Calculations on a single titanium atom adsorbed on the Si-terminated (011) facet of TiSi2 in the C54 phase (top atoms shifted to the lowest form found in the cut's own cell, with a the shortest axis and c the longest) with PBEsol + transition-state theory with r2SCAN vibrations (remark: the same calculation in r2SCAN missed its lab check on pure metals' adatoms; its lowest form is Si vacancy plus Si adatom plus Ti adatom; a lower path may exist; a lower form of the defect may exist; this form of the face wouldn't be stable in equilibrium) yield a log10 of the defect diffusivity along [-100] in cm²/s at 300 °C of -13.5, a log₁₀ δD (surface mass transport, cm³/s, 100 °C, along [-100], stoichiometric) of -33.2, a log₁₀ δD (surface mass transport, cm³/s, 300 °C, along [-100], stoichiometric) of -24.8 and a log₁₀ δD (surface mass transport, cm³/s, 400 °C, along [-100], stoichiometric) of -22.5.

Calculations on the Mo vacancy on Si-terminated C11b MoSi2(112) (top atoms shifted to the lowest form found in the cut's own cell) with PBEsol + transition-state theory with r2SCAN vibrations (remark: the same calculation in r2SCAN missed its lab check on pure metals' adatoms; its lowest form is Si vacancy plus Mo vacancy plus Si adatom; a lower path may exist; a lower form of the defect may exist; may depend on the cell's size; this form of the face wouldn't be stable in equilibrium) yield a log10 of the defect diffusivity perpendicular to [11-1] in cm²/s at 300 °C of -37.7.

Calculations on W vacancies on Si-terminated WSi2(112) (C11b) (lowest-energy displacement pattern found for the top atoms in the termination's own unit cell) with PBEsol + transition-state theory with r2SCAN vibrations (remark: the same calculation in r2SCAN missed its lab check on pure metals' adatoms; its lowest form is Si vacancy plus W vacancy plus Si adatom; a lower path may exist; may depend on the cell's size; this form of the face wouldn't be stable in equilibrium; an unusually large prefactor, for which the harmonic approximation is untested) yield a log10 of the defect diffusivity perpendicular to [11-1] in cm²/s at 300 °C of -37.6.